First-principles data

According to r²SCAN, TlSnSbO₆ (P4₂nm, #102) has a ΔE_f of -1.43 eV/atom.
According to r2SCAN+rVV10, C₁₃H₁₇Cl₂NO (P2₁, #4) has a hole mass 2° off the a-axis of 6.4 m_e and an effective mass of holes in the b direction of 9.3 m_e.